C2HCl5 (space group No. 62), uniaxial strain ε = +1.6% along [001] by rVV10 => mean electron effective mass 1.96 m_e